lone rhenium adatom on suspended monolayer 1H-MoS2 with one Mo vacancy and its entire first S coordination shell of six atoms also vacant; r²SCAN+rVV10 (remark: this method missed its lab check; includes a lasting relaxation of the sheet; the empty opening is metastable; a second code binds it more weakly; a lower state that displaces an atom of the sheet isn't counted); binding energy at the global-minimum site with respect to the free atom, positive if bound 7.82 eV
N_O defect in a-In-Zn-O (In/Zn = 1/3), at the oxygen position bound to zinc at 1.97, 1.99 and 2.06 Å and to indium at 2.22 Å before defect formation; HISS (remark: a learned potential made the glass; not checked against measurements, and a related check on crystals missed; a single hole may be bound too weakly; one site in one model); (+1/0) donor level below the conduction band 1.12 eV; (0/-1) acceptor level below the conduction band 1.30 eV; (+1/0) donor level above the valence band 1.92 eV; (0/-1) acceptor level above the valence band 1.73 eV
an O vacancy in amorphous InGaZnO4, 168-atom sample no. 8; HSE06 (relaxed in HSE06) + transition-state theory with r²SCAN prefactors (remark: a learned potential made the glass; not checked against measurements; corrected for the glass's own relaxation; a lower path may be missing); log10 of the defect diffusion coefficient in cm²/s for charge state +2 at 100 °C -20.0; log10 of the defect diffusion coefficient in cm²/s for charge state +2 at 200 °C -16.0; log10 of the defect diffusion coefficient in cm²/s for charge state +2 at 300 °C -13.5; log10 of the defect diffusion coefficient in cm²/s for charge state +2 at 400 °C -11.7
gas-phase dissociative electron attachment e⁻ + Ga(iPr)3 → Ga(iPr)2 + iPr⁻; ωB97M-V//ωB97X-D3(BJ) (remark: not checked against measurements); thermochemical onset at 0 K 3.05 eV
the sublimation Zn2(C10H24N3O)2(Me)2(s) → Zn2(C10H24N3O)2(Me)2(g) (C10H24N3O has SMILES CN(C)CC([O-])(CN(C)C)CN(C)C), molecular crystal, space group P21/c, 2 formula units per primitive cell; rev-vdW-DF2 (remark: this method missed its lab check on differences between like compounds); vibrational zero-point energy of the vapour relative to the solid -3.8 kJ/mol
Nb5Ge3B (space group P63/mcm), r2SCAN-relaxed structure; PBEsol; areal ballistic conductance for transport normal to the (0001) plane 0.544 ×10¹⁵ S/m²; areal ballistic conductance for transport normal to the (10-10) plane 0.438 ×10¹⁵ S/m²; areal ballistic conductance for transport normal to the (11-20) plane 0.440 ×10¹⁵ S/m²; areal ballistic conductance for transport normal to the (10-11) plane 0.494 ×10¹⁵ S/m²
gaseous Ta(NEt)I3⁻, doublet, anion of: (ethylimido)triiodotantalum; ωB97X-D3(BJ); ZPVE 1.975 eV
SiI2CH3(a) → CH3(a) + SiI2(a) at the Si-terminated TaSi2(10-12) surface; r²SCAN+rVV10//rev-vdW-DF2 (remark: not checked against measurements); reaction energy with each species adsorbed separately 0.02 eV
regular silicon-silicon bond near the interface of Si4O5N2 on Si(001), 0.1 Å into the amorphous Si4O5N2 from interface 2, total charge +1, reaction: Si-H-Si → Si-Si + H on a nearby anion; HISS + transition-state theory with a kT/h prefactor (remark: one path at one site in one model; an end point may not be fully relaxed; more than one step, with one saddle converged; the products have a lower arrangement; not checked against measurements); base-10 logarithm of the reverse rate constant (s⁻¹) including zero-point energy at 125 °C 0.3; base-10 logarithm of the reverse rate constant (s⁻¹) including zero-point energy at 400 °C 5.7
Si32P4O74 supercell representing PSG with Si/P = 8, reaction Si-O + HCl → Si-Cl + H-O of one molecule with one Si-O bond, one bond selected for low E_product, r = 1.63 Å, θ(Si–O–Si) = 137°, nearest neighbors of attacked Si: 4 O, of leaving O: 2 Si; rev-vdW-DF2 on r²SCAN+rVV10 geometries (remark: the same calculation in r2SCAN+rVV10 missed its lab check on reaction energies; the glass is a bond-switching model); ΔE_rxn (vs. free molecule + empty glass, negative = favourable) -0.18 eV
amorphous In-Ga oxide (In:Ga = 3:1), In atom (neighbours O at 2.15, 2.17, 2.17, 2.19, 2.19 and 2.23 Å; nearest metal In at 3.19 Å; 2.63 Å from the defect) at interstitial H (charge +1; as a hydroxyl; nearest metals In at 2.6 Å, In at 2.6 Å, Ga at 2.8 Å, In at 2.8 Å and In at 3.2 Å); HSE06 ΔSCF on r²SCAN geometries (remark: not checked against measurements; a learned potential made the glass; includes a lasting rearrangement of the glass; without the cell's charged background, about 0.2 eV higher per unit of positive charge); core-electron binding energy shift ΔCEBE of In 3d from the In mean in the defect-free film -0.12 eV
6.25 cat.% Gd + 3.12 cat.% Si co-doped tetragonal ZrO2 (P42/nmc) with compensating O vacancies on 1.56% of O sites, zero external stress, random alloy modelled by one Zr29Gd2SiO63 SQS; r2SCAN (remark: the same calculation in r2SCAN+rVV10 missed its lab check); mean strain-clamped static permittivity, electronic plus ionic 36.6; lowest principal clamped static permittivity ε^S 21.6; intermediate principal value of the clamped static dielectric tensor 44.0; largest principal low-frequency dielectric constant, clamped (fixed strain) 44.3
Mg-substituted wurtzite ZnO (66.7% cation-site substitution), (0001) epitaxial film, -3% biaxial strain, alloy modeled by one Mg32Zn16O48 SQS; r2SCAN (remark: the same calculation in r2SCAN+rVV10 missed its lab check); optical dielectric constant normal to the c-axis 3.14; ε∞ (E ∥ c) 3.24
silanol-terminated SiO2 (α-cristobalite, (101) face) with 4.9 single ≡Si–OH sites per nm², Sn atom (in C9H27N3Sn; bonded to 3 N and C, and to O of the surface) of reacted Sn(iPr)(NMe2)3 (turned into C9H27N3Sn (with H2 from the slab, on O)), surface coverage 0.61 nm⁻²; r²SCAN ΔSCF on r²SCAN+rVV10 geometries (remark: not checked against measurements; other products may be lower); core-level Sn 3d5/2 binding-energy shift (relative to Sn bonded to 3 N and C in gaseous Sn(iPr)(NMe2)3) 1.36 eV; initial-state part of the Sn 3d5/2 shift (relative to Sn bonded to 3 N and C in gaseous Sn(iPr)(NMe2)3) 1.92 eV; final-state (screening) part of the Sn 3d5/2 shift (relative to Sn bonded to 3 N and C in gaseous Sn(iPr)(NMe2)3) -0.56 eV
amorphous In-Ga mixed oxide with a molar In-to-Ga ratio of 1:5, O atom (bonded to 2 In and 2 Ga; 3.72 Å from the defect) at an O vacancy holding two H (charge +2; as one H on metal and a hydroxyl; the missing O was bonded to 1 In and 3 Ga; nearest metals Ga at 1.9 Å, Ga at 2.2 Å, Ga at 2.3 Å, In at 2.5 Å and Ga at 3.6 Å); r2SCAN (remark: such values missed their lab check; a learned potential made the glass); ¹⁷O QCC (C_Q) 2.21 MHz; ηQ 0.44
AlEt3 adsorbed on β-Si3N4(0001) with 6.0 F and 6.0 NH per nm², coverage 0.67 per nm², reacted: split into AlC4H10F (with F from the surface, on F) and C2H5 (on Si), 1 Al-C bond opened; ωB97M-V//r²SCAN+rVV10 (remark: not checked against measurements; counts from the monomer, though the vapour can be largely dimers; other products may be lower); adsorption energy with surface reaction, referenced to the gas-phase molecule (exothermic negative) -1.35 eV
gas-phase dissociative ionization e⁻ + c-C2H4O → C2H3O⁺ (SMILES [CH]1CO1) + H + 2 e⁻, parent molecule: ethylene oxide; PBE0-D3(BJ)//ωB97X-D3(BJ); thermochemical onset at 0 K 11.97 eV
interstitial H in a non-crystalline In-Ga-Zn mixed oxide (In:Ga:Zn = 2:1:1 by moles of metal), +1 charge state, hydroxyl O coordinated to Ga (1.99 Å), In (2.17 Å) and Zn (2.20 Å), H 1.77 Å from its second-nearest O; r2SCAN (remark: a learned potential made the glass; this method's wavenumbers just missed their lab check); harmonic O-H stretching frequency 3338 cm-1; O–H bond distance 0.984 Å; H Bader charge 0.62 e
reaction Ru(cod)(CO)3(g) + 8 HCOOH(g) → Ru(s) + 19 CO(g) + 14 H2(g), cod: 1,5-cyclooctadiene; ωB97M(2) with measured sublimation enthalpies (remark: the same calculation in ωB97M-V missed its lab check); ΔHr at 298 K 14.24 eV
AlCl2/Ir(111); rev-vdW-DF2 (remark: this method missed its lab check); ΔEf (vs. Al(s), HCl(g), H2(g)) -4.17 eV
otherwise clean GaAs(001)-c(4×4)α, reaction PH3(g) + CH3* → PH2* + CH4(g) (exchange with a surface group; the molecule's H atom bonds to the surface group's C atom, and the rest of the molecule stays on the surface) at a surface Ga atom, a neighbouring As bears H, the dimer is the middle one of its block, 1.28 nm² cell; transition-state theory on HSE06-D3(BJ)//r²SCAN+rVV10 (remark: not checked against measurements); base-10 logarithm of the per-site rate (s⁻¹, per free site) of barrier crossing from the gas at 1 Torr and 400 °C -3.6; base-10 logarithm of the per-site rate (s⁻¹, per free site) of barrier crossing from the gas at 1 Torr and 550 °C -2.5; base-10 logarithm of the per-site rate (s⁻¹, per free site) of barrier crossing from the gas at 1 Torr and 700 °C -1.7; base-10 logarithm of the rate constant (s⁻¹) at 400 °C, with the adsorbed state as the initial state 1.1; base-10 logarithm of the rate constant (s⁻¹) at 550 °C, with the adsorbed state as the initial state 3.1; base-10 logarithm of the rate constant (s⁻¹) at 700 °C, with the adsorbed state as the initial state 4.5
Ni (space group Fm-3m), atomic O_ads on the (111) face, hcp-bound O at the A step (2 Ni_edge, 1 Ni_terrace), unreconstructed (557) vicinal with 12.0 Å wide terraces, step coverage 1 O per 7.3 Å; PBEsol; local magnetic moment on O 0.1 Bohr magnetons
amorphous multicomponent oxide with In, Ga and Zn cations in a mole ratio of 3:1:2, O atom (neighbours Zn at 1.95 Å (which has 4 O), Zn at 2.00 Å (4 O), In at 2.14 Å (3 O), In at 2.25 Å (6 O); 3.32 Å from the defect) at an O vacancy (charge +1; the missing O was bonded to 1 In, 1 Ga and 2 Zn; nearest metals In at 1.8 Å, Zn at 2.2 Å, Zn at 2.6 Å, Ga at 3.0 Å and Ga at 3.6 Å); HSE06 on r²SCAN geometries (remark: not checked against measurements; a learned potential made the glass; this form is never the stable one in HSE06); isotropic ¹⁷O hyperfine constant a_iso -46.6 MHz; ¹⁷O hyperfine coupling Axx (smallest-magnitude principal value) -36.2 MHz; intermediate-magnitude principal value of the ¹⁷O hyperfine tensor -36.5 MHz; ¹⁷O hyperfine principal value (largest in magnitude) -67.1 MHz
otherwise clean Si(001)-2×1 with an in-plane strain of +3.0%, reaction SiH2* → SiH* + H* (decomposition of an adsorbed fragment; the group's H moves to a surface Si atom that is bonded to its site) bridging neighbouring atoms of two dimers in one row (Si and Si), surface cell area 2.51 nm²; HSE06-D3(BJ)//r²SCAN+rVV10 (remark: r2SCAN+rVV10 missed its lab check on barriers; a bare dimer is flat rather than buckled in some state; a state with two lone dangling bonds may have a lower, spin-polarized form; on this stretched face a flat dimer may be lower; the reference surface isn't in its lowest form); reaction barrier referenced to the starting point of the path 1.02 eV; reverse barrier 0.89 eV; ΔE‡_overall, largest rise from any state to a subsequent one 1.03 eV
the aqueous equilibrium [MoOF2(OH)2]⁻ + HF ⇌ [MoOF3(OH)(H2O)]⁻; ωB97M-V/C-PCM//B3LYP-D4 with no outer waters (remark: not checked against measurements, and ωB97M-V/SMD's mean absolute error on binding constants is 8.1 log units); log Keq at 25 °C 6.7
Ag at the Σ3(112)[1-10] symmetric tilt GB in fcc Cu, 1.6 solute atoms/nm²; r2SCAN (remark: this method missed its lab check); E_seg at the most stable site (reference: most stable site in bulk Cu, negative = bound) -0.27 eV
amorphous In-Zn mixed oxide with a molar In-to-Zn ratio of 1:1, O atom (neighbours Zn at 1.99 Å (which has 3 O), In at 2.08 Å (5 O), In at 2.11 Å (5 O), Zn at 2.42 Å (4 O); 2.39 Å from the defect) at an O vacancy (charge 0; the missing O was bonded to 1 In and 3 Zn; nearest metals Zn at 1.5 Å, Zn at 1.7 Å, Zn at 1.7 Å, Zn at 2.7 Å and In at 3.0 Å), broadened by 1 eV, energy scale aligned to the experimental peak of ZnO; r²SCAN with a full core hole (remark: such values missed their lab check; a learned potential made the glass; it may ionize in a larger cell; includes a lasting rearrangement of the glass); O K-edge onset energy (σ = 0.25 Mb) 531.10 eV; normalized first moment of the O K-edge XAS spectrum over 528–548 eV 538.23 eV; energy of the 1st of 2 peaks in the oxygen K-edge X-ray absorption spectrum 533.4 eV; energy of the 2nd of 2 maxima in the oxygen K-edge X-ray absorption spectrum 542.0 eV
isolated neutral Pd–Pd atom pair, lowest-lying state found, unrestricted orbitals; scalar-relativistic Hartree-Fock (remark: unlike r2SCAN's); Nα − Nβ at R = 0.45 Å 8; Nα − Nβ at R = 0.5 Å 6; Nα − Nβ at R = 1.2 Å 6; Nα − Nβ at R = 1.3 Å 4; Nα − Nβ at R = 2.4 Å 0.00
CH3CH2CH3* on Al/Co-terminated CoAl(110); detailed balance with unit sticking on optB88-vdW//rev-vdW-DF2 (remark: the same calculation in rev-vdW-DF2 missed its lab check on binding energies); log10 of the desorption rate constant in s⁻¹ at 200 °C 11.2; log10 of the desorption rate constant in s⁻¹ at 300 °C 11.9; log10 of the desorption rate constant in s⁻¹ at 400 °C 12.3
clean W(110), reaction Ru(EtCp)(NC4H4) → Ru(EtCp)* + NC4H4* (Ru(EtCp)(NC4H4) = (ethylcyclopentadienyl)(pyrrolyl)ruthenium), 1.13 nm² surface unit cell; RPBE//r²SCAN+rVV10 (remark: not checked against measurements); ΔEr for forming the adsorbed products from the non-interacting reactants, with the surface annealed -2.30 eV
SiO2 on 4H-SiC(0001) and (000-1) (model 4), C dangling bond (backed by three C, a C on a Si site of the top layer) (charge +1; 1.2 Å into the 4H-SiC from the interface at the Si face (0001) of 4H-SiC; nearest its centre are C at 0.0 Å, C at 1.5 Å and C at 1.5 Å) in a stack; PBEsol on HSE06 geometries (remark: atoms' shifts narrowly missed their lab check; one small model of the interface); mean defect-induced chemical shift of the silicon 2p binding energy (initial state, 2 atoms at 3.1 Å from the defect centre) 0.56 eV; mean defect-induced chemical shift of the carbon 1s binding energy (initial state, 3 atoms at 3.6 Å from the defect centre) 0.42 eV
bare TiO2(101) (anatase), reaction HfCl4 → HfCl3* + Cl* (dissociative adsorption), surface cell area 1.16 nm²; transition-state theory on HSE06-D3(BJ)//r²SCAN+rVV10 (remark: r2SCAN+rVV10 missed its lab check on barriers; a higher saddle may lie on the way); base-10 logarithm of the rate constant (s⁻¹) at 100 °C, with the adsorbed state as the initial state -0.2; base-10 logarithm of the rate constant (s⁻¹) at 200 °C, with the adsorbed state as the initial state 2.7; base-10 logarithm of the rate constant (s⁻¹) at 300 °C, with the adsorbed state as the initial state 4.6; base-10 logarithm of the rate constant (s⁻¹) at 400 °C, with the adsorbed state as the initial state 6.0